Simulation summary

Task: estimate the ωB97M-V/C-PCM//B3LYP-D4 result for the splitting of the silicon model compound Si(SiH$_{3}$)$_{3}$-SiH$_{3}$ at the Si-Si bond by the F⁻ anion in water (adduct-free direct pathway, 1 M etchant, 3 added explicit waters) (remark: this method missed its lab check).
Answer: ΔG(separated reactants → reactant complex) at 25 °C 42.3 kJ/mol, Gibbs free energy of the first transition state (Si-F bond formation and Si-Si bond cleavage) relative to the separated reactants at 25 °C 126.9 kJ/mol, ΔG of the intermediate vs. separated reactants (bond broken, new group bound to the center, 25 °C) 113.6 kJ/mol, ΔG(TS2, Si–O formation + H transfer) vs. separated reactants at 25 °C 119.4 kJ/mol and Gibbs free energy of the product complex relative to the separated reactants at 25 °C -0.9 kJ/mol

Q: What does r2SCAN-D4/SMD//B3LYP-D4 give for the reaction of NH$_{3}$(aq) with the low-k SiOCH model cluster Si(OSiH$_{3}$)$_{2}$(CH$_{3}$)-OSiH$_{3}$ that cleaves the Si–O bond (1 M etchant, 3 more waters treated explicitly, associative channel) (remark: this method missed its lab check)?
A: The ΔG(separated reactants → reactant complex) at 25 °C is 33.1 kJ/mol, the activation free energy from the separated reactants to the first transition state (Si–N bond formation) at 25 °C is 71.1 kJ/mol, the free energy of the adduct intermediate relative to the isolated reactants at 25 °C is 66.4 kJ/mol, the G$_{rel}$(TS2) at 25 °C (Si–O bond rupture, isolated reactants = 0) is 129.1 kJ/mol and the Gibbs free energy of the product complex relative to the separated reactants at 25 °C is 69.1 kJ/mol.